DFT results

We ran HSE06 on the lanthanum ruthenium silicide La$_3$Ru$_2$Si$_3$ (space group No. 12) (on the lattice of La3Ru2Ge3) and found that its mean density of states in a window of roughly ±0.2 eV centred on E$_F$ is 0.277 states/eV per atom. We ran rev-vdW-DF2 on 1T''-VTe$_2$ (+5.4% shear strain between [100] and [010]) and found that its mean density of states in a window of roughly ±0.2 eV centred on E$_F$ is 0.571 states/eV per atom, its E(ε) − E(0) is 7.651 meV per atom and its shear component of the stress tensor is 1.830 GPa.